DFT-PBEsol gives Zn2SSe (P3m1) (-2.4% (0001) biaxial strain) an εzz (z normal to the (0001) plane) of 1.576 %.
DFT-PBEsol gives CdZnS2 (P3m1) a V/N of 21.9 Å^3/atom.